{"formula": "Sr2NiRhO6", "sg": "P21/c", "xc": "r²SCAN+U", "number of electrons in occupied 3d states per Ni atom": 8.1, "centroid of the occupied Ni 3d PDOS (E_VBM = 0) [eV]": -2.85, "number of electrons in occupied 4d states per Rh atom": 6.5, "centroid of the occupied Rh 4d PDOS (E_VBM = 0) [eV]": -4.77, "number of electrons in occupied 2p states per O atom": 5.0, "centroid of the occupied O 2p PDOS (E_VBM = 0) [eV]": -2.24}
{"formula": "Ni8As2P", "sg": "C2/m", "xc": "r²SCAN", "number of electrons in occupied 3p states per P atom": 3.8, "occupied P 3p band center relative to the Fermi level [eV]": -6.01}